Computed values

compound, system, method, remark, result
hydroxylated α-Al₂O₃ (0001) facet with bridge-bonded OH at a surface concentration of 15.3/nm², "C atom (in a molecule with no bond to the surface; bonded to 2 H and 2 C; one of 2 alike) of intact adsorbed Ru(EtCp)2, adsorbed at an areal density of 0.73/nm²", r2SCAN on r2SCAN+rVV10 geometries, -, "Bader charge on C in the ground state 0.07 e; final-state Bader charge of C, including the core-hole charge -1.07 e; Bader electrons gained by the adsorbate upon core-hole creation (overestimates the charge transfer) 0.05"
4H-carborundum, "fluorine at the carbon position next to titanium at the silicon position, 4H polytype, charge +1, on the C site with 4 Si at 1.88 to 1.90 Å and the Si site with 4 C at 1.88 to 1.89 Å, atom: C with 3 Si at 1.86 to 1.88 Å and 1 Ti at 1.98 Å, 2.0 Å from the defect", r²SCAN, -, ground-state Bader charge of C -2.47 e; Bader charge difference Δq of C (defective minus pristine crystal) 0.26 e
α-cristobalite SiO₂ (101) with silanol number α_OH = 4.9 nm⁻² (single silanols), "C atom (in C2H6O2Sb; bonded to 3 H and C) of the adsorbed product of the step O-Sb(OEt)2* + H2O → O-Sb(OH)(OEt)* + EtOH (earlier: Sb(OEt)3 binds at O-H and loses OEt as EtOH), adsorbed at an areal density of 0.61/nm²", r2SCAN on r2SCAN+rVV10 geometries, the product may have lower forms, Bader charge on C in the ground state -0.03 e
clean Ru(0001), "C atom (bonded to H, 2 C and Co; C-C 1.42 to 1.43 Å, C-Co 2.09 Å; one of 5 alike) of intact adsorbed CoCp2, adsorbed at an areal density of 0.99/nm²", r2SCAN on r2SCAN+rVV10 geometries, "may be in another magnetic state; a charge-transfer final state, so the main line may lie higher", "final-state Bader charge of C, including the core-hole charge -1.25 e; Bader electrons gained by the adsorbate upon core-hole creation (overestimates the charge transfer) 0.92"
bare Cu(111), "C atom (bonded to 3 H and C; one of 3 alike) of intact adsorbed tBuNH2, coverage 1.14 per nm²", r2SCAN on r2SCAN+rVV10 geometries, -, Bader charge on C in the ground state 0.02 e; spread of initial-state C 1s binding-energy shifts over like sites (maximum minus minimum) 0.21 eV
clean monoclinic HfO₂(-111) slab, "C atom (bonded to O and W; one of 5 alike) of intact adsorbed W(CO)6, adsorbed at an areal density of 0.76/nm²", r2SCAN on r2SCAN+rVV10 geometries, -, "Bader charge on C in the ground state 0.92 e; final-state Bader charge of C, including the core-hole charge 0.38 e; Bader electrons gained by the adsorbate upon core-hole creation (overestimates the charge transfer) 0.16; spread of initial-state C 1s binding-energy shifts over like sites (maximum minus minimum) 0.51 eV"